Calculated properties

alpha-quartz SiO2 (P3221), B on Si's site next to Zr on Si's site, charge -1; r2SCAN; O Bader charge (one atom, 4.2 Å from the defect center): -1.62 e; Si Bader charge (one atom, 4.7 Å from the defect center): 3.22 e
OH-terminated amorphous HfO2 (6.7 OH nm⁻²), surface O atom (bonded to Hf, and to Si of the adsorbate; accepting an H bond from O; 1.1 Å below the adsorbate-free surface's top heavy atom) beside reacted SiCl4 (split into Cl3Si (on O) and Cl (on Hf)), coverage 0.84 × 10¹⁴ cm⁻²; r²SCAN on r²SCAN+rVV10 geometries (remark: one small patch, and a learned potential made the glass; other products may be lower); ground-state QTAIM charge of O: -1.50 e; atoms-in-molecules (AIM) charge on O with the core vacancy present and its charge counted: -0.87 e
α-Al2O3 (R-3c), Si on Al's site next to interstitial H, charge 0; r2SCAN; average partial charge from Bader analysis of 2 oxygen atoms 1.9 Å away from the defect center: -1.67 e; O Bader charge (one atom, 2.1 Å from the defect center): -1.64 e; O Bader charge (one atom, 2.2 Å from the defect center): -1.67 e; O Bader charge (one atom, 2.3 Å from the defect center): -1.67 e; O Bader charge (one atom, 2.4 Å from the defect center): -1.67 e; average partial charge from Bader analysis of 2 oxygen atoms 2.9 Å away from the defect center: -1.67 e
m-ZrO2, zirconium vacancy, defect charge of -4; r2SCAN; average partial charge from Bader analysis of 2 oxygen atoms 2.2 Å away from the defect center: -1.20 e; average partial charge from Bader analysis of 2 oxygen atoms 2.4 Å away from the defect center: -1.25 e; average partial charge from Bader analysis of 3 oxygen atoms 2.5 Å away from the defect center: -1.29 e; Zr Bader charge (one atom, 3.2 Å from the defect center): 2.62 e; average partial charge from Bader analysis of 2 zirconium atoms 3.3 Å away from the defect center: 2.64 e; average partial charge from Bader analysis of 3 zirconium atoms 3.4 Å away from the defect center: 2.64 e
InGaZnO4 (P2/m), F on O's site next to Li on Zn's site, Ga and Zn ordered in rows, charge 0, on the O site with 1 Zn at 1.98 Å and 3 In at 2.15 to 2.17 Å, atom: O with 2 Ga at 1.87 Å, 1 Li at 1.97 Å and 1 Zn at 2.28 Å, 2.0 Å from the defect; r2SCAN; O Bader charge q (ground state): -1.32 e; Δq_Bader(O) relative to the pristine bulk: -0.02 e